Formula  Space group  Case  Functional  Remark  Surface energy σ [J m-2]
Zr4CN  Imma  (001) surface  r²SCAN  -  1.74
(100)-oriented tetragonal BGaTa$_{4}$ surface  P4/mcc, No. 124  -  r²SCAN  -  2.77
LiThCu4  F-43m  (111) surface  r²SCAN  -  1.28
(001)-oriented orthorhombic Ni$_{2}$PZn surface  Pnma, No. 62  no spin  r²SCAN  -  1.33
(124)-oriented orthorhombic Cd$_{3}$MgTe$_{4}$ surface  Amm2, No. 38  -  r²SCAN  -  0.30
(010)-oriented M-O$_{4}$TaY surface  C2/c, No. 15  -  r²SCAN  -  0.79
(10$\bar{1}$0)-oriented hexagonal As$_{3}$CV$_{5}$ surface  P6$_{3}$/mcm, No. 193  -  r²SCAN  -  1.23
(10$\bar{2}$)-oriented triclinic Hf$_{14}$NbO$_{32}$Zr surface  P1, No. 1  -  r²SCAN  -  1.57
(201)-oriented monoclinic As$_{8}$B$_{15}$GaP$_{8}$ surface  C2, No. 5  -  r²SCAN  -  1.58
(201)-oriented monoclinic Bi$_{3}$S$_{2}$Te$_{2}$ surface  C2/m, No. 12  -  r2SCAN+rVV10  -  0.14
(100)-oriented monoclinic O$_{3}$V$_{2}$ surface  C2/c, No. 15  -  r2SCAN+U+rVV10  -  1.57
(111)-oriented cubic NOs$_{2}$Zr$_{4}$ surface  Fd$\bar{3}$m, No. 227  -  r²SCAN  -  2.28
LaAsTe  Pnma  (102) surface  r²SCAN  may be polar  0.68
(111)-oriented orthorhombic Cd$_{2}$O$_{4}$Si surface  Fddd, No. 70  -  r²SCAN  -  0.82
(331)-oriented full-Heusler Na$_{2}$SbTl surface  -  -  r2SCAN+rVV10  -  0.47
(111)-oriented orthorhombic HfNZr surface  Pmn2$_{1}$, No. 31  -  r²SCAN  -  2.13
(30$\bar{3}$1)-oriented hexagonal TlY$_{3}$ surface  P6$_{3}$/mmc, No. 194  -  r²SCAN  -  0.96
(100)-oriented tetragonal InLa$_{4}$Te$_{3}$ surface  I4/mmm, No. 139  -  r2SCAN+rVV10  -  0.65
(110)-oriented monoclinic BaBiLuO$_{6}$Sr surface  Pc, No. 7  -  r2SCAN+rVV10  -  1.42
(010)-oriented monoclinic Mo$_{2}$O$_{8}$Sn surface  P2/c, No. 13  -  r²SCAN  -  0.23
(114)-oriented tetragonal CuHgTe$_{2}$ surface  I$\bar{4}$2d, No. 122  -  r²SCAN  -  0.29
AlV2O4  Fd-3m  (211) surface  r²SCAN  -  1.93
(01$\bar{1}$8)-oriented rhombohedral AsCdInS surface  R3m, No. 160  -  r2SCAN+rVV10  -  0.63
(011)-oriented monoclinic Ge$_{4}$Ni$_{3}$Rh surface  Pm, No. 6  no spin  r²SCAN  -  1.39
Ho2Ir3Ga9  Cmcm  (100) surface  r²SCAN  -  1.39
(100)-oriented tetragonal Na$_{2}$S$_{4}$SiZn surface  I$\bar{4}$, No. 82  -  r²SCAN  -  0.43
(310)-oriented tetragonal La$_{4}$PbSb$_{2}$ surface  I$\bar{4}$2d, No. 122  -  r2SCAN+rVV10  -  0.99
(116)-oriented tetragonal CsI$_{2}$ surface  I4/mmm, No. 139  -  r2SCAN+rVV10  -  0.17
(10$\bar{1}$)-oriented monoclinic O$_{8}$Ta$_{2}$TiZn surface  P2, No. 3  -  r²SCAN  -  1.25
(210)-oriented tetragonal C$_{2}$NTi$_{6}$ surface  P4$_{2}$/mnm, No. 136  -  r²SCAN  -  2.42
(001)-oriented tetragonal AgCu$_{2}$ surface  I4/mmm, No. 139  -  RPBE  -  0.62
ZrNbSb  Pnma  (101) surface  r²SCAN  -  1.55